| crystal | case | theory | remark | result |
|---|---|---|---|---|
| O-site F in amorphous Ga-Zn mixed oxide ([Ga]:[Zn] = 1:5) | O site with original O–Zn bond lengths of 1.89, 1.94, 1.96 and 2.19 Å, EF at the CBM, referenced to ½F2 and ½O2 | DFT-r2SCAN | a learned potential made the glass; not checked against measurements; one site in one model; the ion has left its site, so it's more like an interstitial near a neutral vacancy | formation energy (charge -1) -0.25 eV |
| MoBr2 adsorbed on Mo(110) | - | rev-vdW-DF2 | this method missed its lab check | formation energy (against Mo(s), HBr(g) and H2(g)) -3.22 eV |
| CCH2OH adsorbed on the Ru(0001) surface | - | r2SCAN+rVV10//rev-vdW-DF2 | the same calculation in rev-vdW-DF2 missed its lab check | formation energy (against CH4(g), H2O(g) and H2(g)) 1.78 eV |
| H_O (one H on an O site) in amorphous In-Ga-Zn oxide with In:Ga:Zn = 1:3:2 | mean over 3 sites with 3 Ga around the site, Fermi level at the conduction band minimum, against ½O2 and ½H2 | DFT-HSE06 | a learned potential made the glass; not checked against measurements; some of its traps are shallow in r2SCAN, and may ionise in a larger cell | formation energy (charge -1) 4.65 eV |
| F on O's site in amorphous In-Ga-Zn oxide (In:Ga:Zn = 1:2:1) | at an O site originally bonded to Ga at 1.83 Å, In at 2.06 Å, Zn at 2.19 Å, Fermi level at the conduction band minimum, against ½F2 and ½O2 | DFT-HSE06 | a learned potential made the glass; not checked against measurements; one site in one model; may include the glass's own relaxation | formation energy (charge +1) -1.23 eV |
| H_i near the a-HfO2/a-In3GaZn2O8 interface | a-HfO2, 1.7 Å from interface 1, 1 O (q = +1) or 1 In + 1 Zn (q = -1) neighbors, EF at a-In3GaZn2O8 VBM, chemical potential from the H2 molecule | DFT-r2SCAN | one site in one model; its depth differs with its charge; not checked against measurements | formation energy (charge -1) 2.02 eV |
| interstitial N2 molecule in 4:1:1 amorphous In-Ga-Zn oxide (ratio In:Ga:Zn) | cavity-adjacent position occupied in the 0 charge state by molecular N2, both N atoms uncoordinated by metal, εF at the CBM, chemical potential taken from N2 gas | DD-PBE0 | a learned potential made the glass; not checked against measurements; without dispersion; one site in one model | formation energy (charge 0) 0.81 eV |
| interstitial O in amorphous In-Ga oxide (In:Ga = 1:2) | at a site where it rests at charge 0 as a peroxide ion, with O bonded to Ga at 1.82 Å, and O bonded to Ga at 1.81 Å, Ga at 2.22 Å, Fermi level at the conduction band minimum, against ½O2 | DFT-r2SCAN | a learned potential made the glass; not checked against measurements, and a related check on crystals missed; one site in one model | formation energy (charge 0) 1.05 eV |
| CH3NHC adsorbed on Cu(111) | - | r2SCAN+rVV10//rev-vdW-DF2 | the same calculation in rev-vdW-DF2 missed its lab check | formation energy (against CH4(g), NH3(g) and H2(g)) 3.18 eV |
| CHC adsorbed on the W(110) surface | - | r2SCAN+rVV10//rev-vdW-DF2 | the same calculation in rev-vdW-DF2 missed its lab check | formation energy (against CH4(g) and H2(g)) 0.68 eV |
| Mo2N(001) slab (β phase, Mo/N termination) with CH2OH adsorbed | - | optB88-vdW//rev-vdW-DF2 | the same calculation in rev-vdW-DF2 missed its lab check; the program warned about an electronic state | formation energy (against CH4(g), H2O(g) and H2(g)) 0.42 eV |
| fluorine-on-oxygen substitutional defect in InGaZnO4 (amorphous, 3 K/ps cooling) | O site, original bond lengths Zn–O 1.96 Å, Ga–O 2.02 Å, In–O 2.19 and 2.26 Å, EF at the CBM, referenced to ½F2 and ½O2 | DFT-r2SCAN | a learned potential made the glass; not checked against measurements; one site in one model; in a larger cell the conduction band may take its electrons | formation energy (charge -1) 0.60 eV |
| N_O defect in a-In-Ga-Zn-O with a cation ratio of In:Ga:Zn = 1:1:4 | on O site, pre-defect bond distances to Ga/Zn/Zn = 1.82/1.90/1.94 Å, EC − EF = 0, w.r.t. ½N2 and ½O2 | DD-PBE0 | a learned potential made the glass; not checked against measurements, and a related check on crystals missed; one site in one model | formation energy (charge +1) 5.80 eV; formation energy (charge -1) 3.64 eV |
| F_O defect in a-In-Ga-Zn-O with a cation ratio of In:Ga:Zn = 10:1:1 | in place of an O atom that was bonded to Ga at 1.86 and 1.87 Å and Zn at 1.97 Å, Fermi level at the bottom of the conduction band, with 1/2 F2 and 1/2 O2 as references | HSE06 (relaxed in HSE06) | a learned potential made the glass; not checked against measurements; one site in one model | formation energy (charge +1) -1.40 eV |
| interstitial H near the interface of amorphous Al2O3 on β-Ga2O3(-201) | 0.0 Å into the β-Ga2O3 from interface 2, bonded to 1 O at charge +1, bonded to 1 Ga at charge -1, Fermi level at the VBM of β-Ga2O3, against H2 molecules | HISS | one site in one model; the H stays a proton, with its electrons on the stack's own atoms; not checked against measurements | formation energy (charge 0) 1.64 eV |
| PF2O adsorbed on Rh(111) | - | optB88-vdW//rev-vdW-DF2 | the same calculation in rev-vdW-DF2 missed its lab check | formation energy (against H2O(g), PH3(g), HF(g) and H2(g)) -3.08 eV |
| V_N near the Si3N4/Al0.25Ga0.75N interface on the polar faces of Al0.25Ga0.75N | depth 2.3 Å in a-Si3N4 from interface 2 with the N face (000-1) of Al0.25Ga0.75N, site with 3 Si neighbours, EF = EV(Al0.25Ga0.75N), referenced to isolated N2 molecules | DFT-r2SCAN | one site in one model; the defect moves or rebonds away from this site; a lower state of another sort isn't counted; not converged with the cell's size; not checked against measurements | formation energy (charge +2) -0.87 eV |
| O vacancy near the interface of HfO2/SiO2 on Si(110) | 2.5 Å into the amorphous SiO2 from interface 1, the upper (110) face of Si against SiO2, at a site bonded to 2 Si, Fermi level at the VBM of Si, against O2 molecules | DFT-r2SCAN | one site in one model; not converged with the cell's size; not checked against measurements | formation energy (charge +2) 5.69 eV; formation energy (charge +1) 6.69 eV |
| interstitial N2 molecule in a-GaZnO with Ga:Zn = 5:1 | cavity-adjacent position occupied in the 0 charge state by molecular N2, both N atoms uncoordinated by metal, εF at the CBM, chemical potential taken from N2 gas | DD-PBE0 | a learned potential made the glass; not checked against measurements; without dispersion; one site in one model | formation energy (charge 0) 1.04 eV |
| acac adsorbed on Ni/Si-terminated NiSi(010) (axes b < a < c) | acac: acetylacetonate | RPBE//rev-vdW-DF2 | the same calculation in rev-vdW-DF2 missed its lab check | formation energy (against CH4(g), H2O(g) and H2(g)) 4.93 eV |
| NH2NH adsorbed on Ir(111) precovered with 1.9 (MeCp) per nm² | 1.61 nm² cell | optB88-vdW//rev-vdW-DF2 | the same calculation in rev-vdW-DF2 missed its lab check on clean surfaces | formation energy (against NH3(g) and H2(g)) 0.89 eV |
| atomic Si adsorbed on Ni-terminated δ-Ni2Si(100) (axes b < a < c) | - | rev-vdW-DF2 | this method missed its lab check; the surface itself rearranges | formation energy (against SiH4(g) and H2(g)) -0.67 eV |
| adsorbed CCHCHCC on Al/Sc-terminated Al3Sc(111) | - | optB88-vdW//rev-vdW-DF2 | the same calculation in rev-vdW-DF2 missed its lab check | formation energy (against CH4(g) and H2(g)) 6.69 eV |
| adsorbed Ir(CH2CHCH2)(CO) on Al/Ir-terminated IrAl(110) | - | RPBE//rev-vdW-DF2 | the same calculation in rev-vdW-DF2 missed its lab check | formation energy (against Ir(s), CH4(g), H2O(g) and H2(g)) 4.70 eV |